DFT results

Calculations on the reaction GeH4(g) + Cl* → H* + GeH3Cl(g) (exchange with a surface group; the two bonds swap partners) at a surface Si atom on Cl-terminated Si(001)-(2×1) under −3.0% in-plane strain (A = 2.22 nm² per surface cell) with RPBE//r²SCAN+rVV10 (remark: not checked against measurements) yield an adsorption energy before reaction (negative if bound) of 0.07 eV, a reaction energy (from the separated reactants to the separated products) of -0.05 eV and a reaction energy (from the separated reactants to the adsorbed products, before desorption) of 1.25 eV.
Calculations on the reaction BH3(g) → BH2* + H* (dissociative adsorption) at the two atoms of one dimer (bare Ge and bare Ge) on Cl-terminated Ge(001)-(2×1) except at the reaction site (A = 2.56 nm² per surface cell) with HSE06-D3(BJ)//r²SCAN+rVV10 with a ωB97M-V cluster correction (remark: not checked against measurements) yield an adsorption energy before reaction (negative if bound) of -1.28 eV.
With rev-vdW-DF2//r²SCAN+rVV10, we obtain for the reaction SiHCl3(g) → SiHCl2* + Cl* (dissociative adsorption) at the two atoms of one dimer (bare Si and bare Si) on H-passivated Si₀.₅Ge₀.₅(001)-2×1, except at the reaction site, pseudomorphic to Si with −2.0% in-plane strain (A = 2.36 nm² per surface cell) (remark: not checked against measurements; one random arrangement of the alloy) an adsorption energy before reaction (negative if bound) of -0.40 eV and a reaction energy (from the separated reactants to the product) of -2.20 eV.
Calculations on the reaction O-H* + InCp → O-In* + CpH (first ligand exchange) on hydroxylated (111) surface of bixbyite-type In₂O₃, bearing 3.4 bridging OH groups per square nanometre (A = 1.78 nm² per surface cell) with HSE06-D3(BJ)//r²SCAN+rVV10 (remark: not checked against measurements; its electronic state is in doubt) yield an adsorption energy before reaction (negative if bound) of -1.19 eV.
With ωB97M-V//r²SCAN+rVV10, we obtain for the reaction O-H* + BCl3 → O-BCl2* + HCl (first ligand exchange) on hydroxylated α-Al2O3(0001), with 15.3 bridging OH per nm² (1.37 nm² cell) (remark: not checked against measurements) an adsorption energy before reaction (negative if bound) of -1.53 eV.
Calculations on the ligand transfer O* + Hacnac → O-H* + acnac* (acnac = 4-iminopent-2-en-2-olate), which hands acnac to a top Hf atom (originally bonded to 5 O) on bare amorphous HfO2 (1.19 nm² cell) with RPBE//r²SCAN+rVV10 (remark: not checked against measurements; one patch of a glass that a learned potential made) yield an adsorption energy before reaction (negative if bound) of -0.89 eV, a reaction energy (from the separated reactants to the product) of -0.75 eV and a reaction energy (from the separated reactants to the product, in the surface's lowest form found) of -1.23 eV.
With HSE06-D3(BJ)//r²SCAN+rVV10, we obtain for the reaction O-MoCl4* + Si2H6 → O-MoHCl3* + SiH2(SiH3)Cl (ligand swap with a co-reactant; following O-H* + MoCl5 → O-MoCl4* + HCl; the grafted Mo is bonded to one O of the surface) on hydroxylated (101) surface of α-cristobalite SiO₂, 4.9 OH nm⁻², all single silanols (A = 1.63 nm² per surface cell) (remark: not checked against measurements) an adsorption energy before reaction (negative if bound) of -0.42 eV, a reaction energy (from the separated reactants to the separated products) of 0.01 eV, a reaction energy (from the separated reactants to the adsorbed products, before desorption) of -0.69 eV and a desorption energy of the gaseous product of 0.70 eV.
Calculations on the etch step (*N)3Si(NH2) + H2O(g) → (*N)2Si(NH2)(OH) + *NH (H2O breaking the Si-N back bond) on amorphous Si₃N₄ functionalized with NH₂ (4.3/nm²) and NH (4.3/nm²) (reaction site: Si, initial bonds to N: 1.73, 1.73, 1.79 and 1.79 Å, bond broken: 1.79 Å, cell area: 1.16 nm²) with HSE06-D3(BJ)//r²SCAN+rVV10 (remark: not checked against measurements; one patch of a glass that a learned potential made; one site of one small amorphous model; the surface is metastable, as it has a lower form) yield an adsorption energy before reaction (negative if bound) of -0.70 eV and a reaction energy (from the separated reactants to the product, at the best site found) of -1.56 eV.
With ωB97M-V//r²SCAN+rVV10, we obtain for the reaction SiHCl3(g) → SiHCl2* + Cl* (dissociative adsorption; SiHCl2 goes to the C atom and Cl to the Si atom) at two bonded surface atoms (bare Si and bare C) on otherwise hydrogen-covered 4H-SiC(112̄0) (A = 1.07 nm² per surface cell) (remark: not checked against measurements) an adsorption energy before reaction (negative if bound) of -0.64 eV and a reaction energy (from the separated reactants to the product) of -2.66 eV.
Calculations on the reaction AsH3(g) → AsH2* + H* (dissociative adsorption; AsH2 goes to the Ga atom and H to the As atom) at two bonded surface atoms (bare Ga and bare As) on Al₀.₅Ga₀.₅As(110) surface without adsorbates (A = 1.36 nm² per surface cell) with r²SCAN+rVV10 (remark: not checked against measurements; one random arrangement of the alloy) yield an adsorption energy before reaction (negative if bound) of -0.67 eV and a reaction energy (from the separated reactants to the product) of -0.71 eV.
Calculations on the ligand transfer O* + Hacac → O-H* + acac*, which hands acac to a top Ga atom (originally bonded to 3 O) on β-Ga₂O₃ (010), clean surface (surface area of 1.37 nm² per cell) with r²SCAN+rVV10 (remark: not checked against measurements; the surface is metastable, as it has a lower form) yield an adsorption energy before reaction (negative if bound) of -2.02 eV and a reaction energy (from the separated reactants to the product) of -3.34 eV.
Calculations on the reaction NH3(g) + CH3* → NH2* + CH4(g) (exchange with a surface group; the molecule's H atom bonds to the surface group's C atom, and the rest of the molecule stays on the surface) at a surface In atom next to Ga on otherwise H-covered GaN(0001) (H on three top atoms in four, a neighbouring Ga bears H, 1.05 nm² cell) with RPBE//r²SCAN+rVV10 (remark: not checked against measurements) yield an adsorption energy before reaction (negative if bound) of -1.08 eV, a reaction energy (from the separated reactants to the separated products) of -0.65 eV, a reaction energy (from the separated reactants to the adsorbed products, before desorption) of -0.45 eV and a desorption energy of the gaseous product of -0.20 eV.
With RPBE//r²SCAN+rVV10, we obtain for the reaction O-H* + MoO2Cl2 → O-MoO2Cl* + HCl (first ligand exchange) on hydroxylated monoclinic ZrO2(001), with 7.5 bridging OH per nm² (1.07 nm² cell) (remark: not checked against measurements) an adsorption energy before reaction (negative if bound) of -0.22 eV, a reaction energy (from the separated reactants to the separated products) of 0.07 eV, a reaction energy (from the separated reactants to the adsorbed products, before desorption) of 0.07 eV and a desorption energy of the gaseous product of 0.00 eV.